- Hf$_{24}$Si$_{15}$Sb (Imm2, No. 44): r²SCAN volume 18.2 Å³ per atom
- BiK$_3$As$_6$Se$_{12}$ (P$\bar{3}$, No. 147): r²SCAN+rVV10 shear modulus 12 GPa, Young's modulus 29 GPa